Computed values

beta-Si3N4 [P63/m], Ge on Si's site next to a vacancy of N, charge 0, spin 1/2, on the N site with 3 Si at a mean 1.73 Å, about Cs symmetry, nucleus: N with 3 Si at 1.73 to 1.75 Å, 3.69 Å from the atom with the most spin, mean of 2 alike
functional: PBEsol on HSE06 geometries
¹⁴N Fermi contact hyperfine constant: 8.26 MHz
dipolar hyperfine coupling T of ¹⁴N (A∥ = A_iso + 2T): 0.85 MHz
¹⁴N NQCC: -2.19 MHz
site spin magnetisation (Voronoi-cell integration): 0.017 electrons

surface dissociation step AlH2I* + * → AlHI* + H* on Al/Ni-terminated NiAl(110)
functional: r2SCAN+rVV10//rev-vdW-DF2
remark: this method puts whole depositions too far uphill
reaction energy relative to isolated adsorbed species, without coadsorbate interactions: -0.32 eV